Formula & Space group & System & Theory & Computed band gap Eg [eV] & lab value \\
\hline
Ga3NPSb & Cm & (010) surface, 5.6 Å film & HISS & 1.47 & - \\
BiSeBr & P3m1 & 2D slab, 1L & rVV10 & 1.52 & bulk BiSeBr (Pnma): optical gap 1.5 eV (light polarised E parallel to c) \\